Computed values

formula	space group	functional	result
TaVF$_{7}$	R3, rhombohedral	r²SCAN+U	enthalpy of formation -3.33 eV atom⁻¹
AgAuS	Pbcm, orthorhombic	DFT-PBEsol	enthalpy of formation -0.03 eV atom⁻¹
ZnBe$_{2}$Pt$_{2}$S$_{5}$	Imm2, orthorhombic	HSEsol	enthalpy of formation -0.91 eV atom⁻¹
Cs$_{2}$ZnHfS$_{4}$	Fddd, orthorhombic	DFT-PBE	atomic volume 34.6 A^3/atom